Calculated properties

Al on Ga's site next to a vacancy of Ga in InGaZnO4 in P2/m (Ga and Zn ordered in rows, charge -3, atom: O with 1 Al at 1.73 Å and 2 Zn at 1.88 to 2.01 Å, 1.7 Å from the defect) was studied in r2SCAN ΔSCF (remark: such values missed their lab check), where its ΔE$_{B}$(O 1s) relative to the same site in the perfect lattice equals -2.22 eV, its O 1s core-level binding energy shift relative to the average over O sites in the perfect crystal equals -1.95 eV, its initial-state term of ΔE$_{B}$(O 1s) (defective minus perfect crystal, same site) equals -2.50 eV and its final-state contribution to the O 1s core-level shift relative to the same site in the perfect crystal equals 0.28 eV.
An O vacancy complexed with an O vacancy in cassiterite (tin dioxide) (charge +2, atom: O with 3 Sn at 2.04 to 2.09 Å, 2.8 Å from the defect) was studied in HSE06 ΔSCF on r2SCAN geometries (remark: such values missed their lab check), where its O 1s core-level shift (CLS) referenced to the ideal bulk crystal equals 0.82 eV.
Within r2SCAN ΔSCF, a native O interstitial complexed with a native O interstitial in m-zirconia (charge +2, atom: O with 2 O at 1.46 to 1.50 Å and 2 Zr at 2.31 to 2.55 Å, part of the defect) (remark: such values missed their lab check) is found to have an O 1s core-level binding energy shift relative to the average over O sites in the perfect crystal of 5.34 eV, an initial-state term of ΔE$_{B}$(O 1s) (reference: mean over O sites in the perfect lattice) of 5.81 eV and a core-hole screening component of the O 1s XPS chemical shift with respect to the mean over oxygen sites in the defect-free crystal of -0.47 eV.
Within r2SCAN ΔSCF on HSE06 geometries, an O atom (bonded to 3 Al at 1.77 to 1.78 Å; 3.8 Å into the amorphous Al2O3 from the interface) in a stack of layer of (100)-oriented o-HfO$_{2}$ with an amorphous Al$_{2}$O$_{3}$ underlayer (remark: atoms' shifts narrowly missed their lab check; one small model of the interface; the band offset between the layers probably has the wrong sign) is found to have a shift in oxygen 1s binding energy from the average for atoms inside the orthorhombic-phase HfO$_{2}$ of 1.36 eV.
An O atom (neighbours Ga at 1.87 Å (which has 4 O), Ga at 1.90 Å (4 O), In at 2.23 Å (5 O), In at 2.62 Å (5 O); 2.4 Å from the defect) at an O vacancy holding one H (charge +1; as H on metal; the missing O was bonded to 3 In; nearest metals In at 2.0 Å, In at 2.2 Å, In at 2.2 Å, Ga at 3.0 Å and Zn at 3.1 Å) in amorphous In-Ga-Zn oxide (In:Ga:Zn = 4:2:3) was studied in HSE06 ΔSCF on r2SCAN geometries (remark: not checked against measurements; a learned potential made the glass; without the cell's charged background, about 0.2 eV higher per unit of positive charge), where its O 1s binding energy relative to the average for oxygen in the defect-free film equals 0.57 eV.
Within r2SCAN ΔSCF on r2SCAN+rVV10 geometries, an O atom (in C3H11HfO6Ti; bonded to C, Ti and Hf) of the adsorbed product of the step Hf-O-H* + Ti(OMe)4 → Hf-O-Ti(OMe)3* + MeOH (earlier: HfCl4 binds at O-H and loses Cl as HCl, then H2O replaces the grafted group's Cl with OH, releasing HCl (three times)) on silanol-terminated SiO$_{2}$ (α-cristobalite, (101) face) with 4.9 single ≡Si–OH sites per nm² (adsorbate coverage of 0.61 per nm²) (remark: not checked against measurements; the product may have lower forms) is found to have a core-level O 1s binding-energy shift (relative to O bonded to C and Ti in gaseous Ti(OMe)4) of 1.18 eV, an initial-state part of the O 1s shift (relative to O bonded to C and Ti in gaseous Ti(OMe)4) of 1.72 eV and a final-state (screening) part of the O 1s shift (relative to O bonded to C and Ti in gaseous Ti(OMe)4) of -0.54 eV.
An O atom (neighbours In at 2.06 Å (which has 6 O), In at 2.07 Å (5 O), In at 2.18 Å (6 O)) in amorphous oxide with a metal composition of In:Ga:Zn = 4:1:1 (quenched structure 1, no defects) was studied in HSE06 ΔSCF on r2SCAN geometries (remark: not checked against measurements; a learned potential made the glass), where its O 1s binding energy relative to the average for oxygen in the defect-free film equals -0.13 eV.
Se at the O position in c-indium oxide (charge +2, atom: O with 1 Se at 1.84 Å and 2 In at 2.26 Å, 1.8 Å from the defect) was studied in PBEsol ΔSCF on r2SCAN geometries (remark: such values missed their lab check), where its O 1s core-level shift (CLS) referenced to the ideal bulk crystal equals 1.97 eV.
Within HSE06 ΔSCF on r2SCAN+rVV10 geometries, an O atom (in C5H7O2; bonded to C; accepting 2 H bonds from O) of reacted acetylacetone (enol) (split into C5H7O2 (on Hf) and H (on O)) on hydroxylated monoclinic HfO2(001), with 7.6 bridging OH per nm² (coverage 0.95 per nm²) (remark: not checked against measurements; other products may be lower) is found to have an O 1s CLS w.r.t. the C-bound O site of gas-phase H(acac) of -1.04 eV.